Computed values

According to DFT (PBEsol), ScYGe$_2$ in Amm2 has a frequency of the lowest Γ-point optical mode (negative values denote imaginary frequencies) of 112.0 cm^-1, a λ$_{ep}$ of 0.267 and a 300 K electron mean free path of 7.765 nm.
According to rVV10, Bi$_2$In$_2$Se$_5$ in P$\bar{3}$m1 has a frequency of the lowest Γ-point optical mode (negative values denote imaginary frequencies) of -42.47 cm^-1.